First-principles data

r2SCAN predicts that a (1 1 0)-oriented CaMgAu₂ surface (P4/mmm) (4.8 Å thick layer) has a WF of 3.16 eV. BEEF-vdW gives a (1 0 1)-oriented Nb₂MoGa₂ surface (P4/mbm) (10.9 Å thick layer) a WF of 4.19 eV. N12 gives a (1 0 1)-oriented CuSn₄ surface (P4/nbm) (8.6 Å thick layer) a WF of 3.70 eV. HSE06 gives a thin film exposing the (100) face of LaPdSb₂ (around 9 Å in thickness) a WF of 3.79 eV. PBEsol predicts that a thin film exposing the (110) face of YAg₂In (~10 Å thick, outermost Ag replaced by Cd) has a WF of 4.10 eV. HISS+SOC gives a (1 0 1)-oriented PtCuGa₄ surface (P4/mmm) (6.7 Å thick layer) (remark: doubtful) a WF of 4.36 eV. EV93 gives a (0 1 0)-oriented Cu₅Sb surface (C2/m) (7.5 Å thick layer) a WF of 3.82 eV. HSE06 predicts that a (1 0 0)-oriented EuNiGe₃ surface (I4mm) (6.4 Å thick layer) has a WF of 4.10 eV.